amorphous InGaZnO4 quenched at 3 K/ps, O atom (neighbours Zn at 1.84 Å (which has 4 O), Ga at 1.88 Å (5 O), In at 2.14 Å (6 O); 2.32 Å from the defect) at an O vacancy (charge 0; the missing O was bonded to 1 In, 1 Ga and 2 Zn; nearest metals Ga at 1.6 Å, Zn at 1.9 Å, Zn at 2.5 Å, In at 2.5 Å and Ga at 3.5 Å) by r²SCAN with a full core hole (remark: such values missed their lab check; a learned potential made the glass) → ΔE_onset (O K-edge XAS, relative to the same atom without the defect) -0.67 eV, E_centroid(with defect) − E_centroid(without defect) for the same atom's O K-edge absorption -0.39 eV